Computed values

PBEsol predicts that NiCoFe5 [R3m] (ε_biax = +1.5% in the (10-10) plane) (remark: doubtful: the cells may be in different spin or electronic states, so their differences needn't come from the stated change) has a net spin moment of 0.71 μ_B/atom. r2SCAN predicts that AlNaSiSe4 [I-4] has a calculated lowest direct band-gap energy E_dir of 3.515 eV. TM predicts that SnVNb2Se8 [P3m1] has a DOS within ~0.4 eV of EF of 0.510 states/eV per atom, a spin polarization ratio near the Fermi energy of 31.10 % and a largest atomic spin magnetic moment of 1.292 μB. HISS predicts that Ti5Al15La3O37 [Cc] has a calculated lowest direct band-gap energy E_dir of 3.937 eV. HSE06 gives Cd3ZnSSe3 [P3m1] an a-axis length of 4.210 Å, a unit cell dimension c of 13.91 Å, a ρ of 5.225 g/cc, an average nearest-neighbour interatomic distance of 2.561 Å, a smallest first-neighbour distance of cadmium of 2.547 Å and a longest Cd–neighbour distance in the first coordination sphere of 2.648 Å. r2SCAN gives In2PdAg2Co [P3m1] a net spin moment of 0.31 μ_B/atom. r2SCAN gives GaPtV [P63/mmc] (remark: not the ground state; doubtful) a DOS within ~0.2 eV of EF of 1.052 states/eV per atom, a Voigt–Reuss–Hill shear modulus of 55.12 GPa, an isotropic Young's modulus in the Voigt–Reuss–Hill (VRH) scheme of 151.6 GPa, a stiffness matrix element C11 of 334.9 GPa, a stiffness matrix element C12 of 188.3 GPa and a stiffness matrix element C13 of 123.3 GPa. r²SCAN+D3(BJ) gives C10H6S2 [P-1] (at 0.5 gigapascals) a calculated energy band gap of 2.50 eV. PET-OMat-S (machine-learned potential) gives TaAg3SSe3 [R3m] (ε_biax = +1% in the (11-20) plane) a cell volume per atom of 30.6 Å³/atom. HSE06+D3 gives GeS2 [P42/nmc] (+3% strain along [001], no Poisson relaxation) a calculated energy band gap of 2.40 eV. In experiments on unstrained GeS2 (amorphous), the optical gap is 3.2 eV (298 K, approximate). r2SCAN gives ZnSe [I-43m] an optical absorption threshold at 10 per micron of 3.377 eV, a spectral reflectance at 589 nm of 19.48 %, a n(589 nm) of 2.580, an optical constant k at λ = 589 nm of 0.006, a n(193 nm) of 1.932 and an optical constant k at λ = 193 nm of 1.895. In experiments on ZnSe (cubic, F-43m), the refractive index is 2.6 (single crystal, at 633 nm). LDA gives CsScMnI6 [P312] (-3% biaxial strain in the (0001) plane) a largest atomic spin magnetic moment of 4.494 μB.